Simulation summary

gaseous Mo(CH3)2Cl2; ωB97X-D3(BJ); μ: 2.33 D
gaseous V(OH)(OEt)3, name: triethoxo(hydroxo)vanadium; ωB97M-V without VV10//ωB97X-D3(BJ); dipole moment μ: 1.90 D